At the hybrid DFT (HSE06) level, Bi6CuHf6S19Cl5 (#11) shows a calculated band gap of 1.71 eV.
At the DFT (r2SCAN) level, TiW2N4 (titanium tungsten nitride) (#51) shows a formation energy of -1.01 eV per atom.
At the r2SCAN+D4 level, CuGaAlO3(OH) (#31) shows a bulk modulus of 153 GPa.
According to the study of doping limits (r2SCAN, against HSE06's band edges), Cd8GeSi3O16 (#21) has a p-type doping limit above the valence-band top of 0.94 eV and a n-type doping limit below the conduction-band bottom of -0.95 eV.
According to r2SCAN+rVV10, Zr4PbC3Bi (#156) has a magnetic moment of 0.00 μB per atom.
According to DFT (r2SCAN), the (100) surface of Na3BaMo4O12 (Im-3) has a surface energy of 1.08 J/m².
According to DFT (r2SCAN), Magnéli phase Ti9O17 has a density of 4.27 g/cm³, an energy above competing phases of 4 meV/atom, a cohesive energy of 6.78 eV/atom and a states at Fermi level of 0.24 per eV per atom.
According to r2SCAN+rVV10, Tl4TiO4 (I-4) has a formation energy of -1.55 eV per atom.
According to r2SCAN, from the Fermi surface, intermetallic FeAl (#166) has a mean plasma frequency of 3.28 eV.
At the HSE06, as a correction to r2SCAN+rVV10 level, a (0001) slab of Mo3Se2S20 (#1) (against: water) shows an ionisation energy by HSE06 of 6.26 eV and an electron affinity by HSE06 of 4.10 eV.
At the DFT (r2SCAN) level, the (113) surface of V5Mn2Ru (P4/mmm) shows a surface energy of 2.81 J/m².
At the r2SCAN+U level, ZnMo2O4 (C2/c) shows a volume of 12.6 Å³ per atom.
At the DFT (r2SCAN) level, a (211) slab of intermetallic Ho3Pt2 (#127) shows a surface energy of 1.22 J/m².
At the DFT (r2SCAN) level, Sc2BC2 (I4/mmm) shows a volume of 11.8 Å³ per atom.
At the RPBE level, a (0001) slab of Mg2VB4 (magnesium vanadium boride) (#166) (slab: large) shows an adsorption energy of Cl by RPBE of -1.61 eV, an adsorption energy of OH by RPBE of -1.64 eV and an adsorption energy of Cl less that of OH by RPBE of 0.03 eV.
According to the study of adsorption in HSE06+D4 (starting from r2SCAN's structures), a (101) slab of Sc2Te3 (scandium telluride) (#15) has an adsorption energy of CO by HSE06+D4 of -0.80 eV.
According to r2SCAN+rVV10, a (100) slab of NbO(PO4) (#19) has an ionization energy of 9.19 eV.
At the DFT (r2SCAN) level, La2SnF8 (lanthanum tin fluoride) (#166) shows a magnetic moment of 0.00 μB per atom.
At the r2SCAN+rVV10 level, InAsO4 (#62) (spin-restricted) shows a volume of 13.2 Å³ per atom.
According to r2SCANh, InTi7NbSi15O48 (P1) has a volume of 11.8 Å³ per atom.
At the DFT (r2SCAN) level, NaNb8O14 (sodium niobium oxide) (#55) (remark: the magnetic order is undecided) shows a magnetic moment of 0.04 μB per atom.
At the DFT (r2SCAN) level, CaLaAlHfO6 (Pc) shows a formation energy of -3.61 eV per atom.
According to DD-RSH-CAM with spin-orbit coupling, Li2HgSiO4 (#62) has a calculated band gap of 4.42 eV.
At the derived from a search for surface states (r2SCAN) level, CuPt-ordered GaAlAs2 (remark: may differ on a face or cut of like energy) shows a share of the crystal's semilocal gap that the face keeps of 96 %.